Calculated properties

We ran DFT (r2SCAN) on a neutral missing silicon atom in Ga₂V₅Si (space group No. 69) (supercell of 32 atoms) and found that its density of states N(E) averaged over approximately EF ± 0.4 eV is 0.646 states/eV per atom.
We ran hybrid DFT (HSE06) on a neutral missing silicon atom (site 2 of 8) in GeSi₈C (space group No. 44) (supercell of 50 atoms) and found that its density of states N(E) averaged over approximately EF ± 0.4 eV is 0.014 states/eV per atom.
We ran DFT-PBEsol on Rh₂SrSiGe (space group No. 67) and found that its density of states N(E) averaged over approximately EF ± 0.4 eV is 0.509 states/eV per atom.
When CuYSi (space group No. 129) is calculated with HISS, the density of states N(E) averaged over approximately EF ± 0.4 eV is 0.234 states/eV per atom.